Formula, System, Functional, Remark, Bond dissociation energy at 0 K [eV]
reaction C2F4(g) → C2F3(g) + F(g), parent molecule: tetrafluoroethylene, PBE0-D3(BJ)//ωB97X-D3(BJ), not checked against measurements, 5.35
reaction AlBr3(C2H4)(g) → AlBr2(C2H4)(g) + Br(g), -, B2GP-PLYP-D3(BJ)//ωB97X-D3(BJ), not checked against measurements, 3.69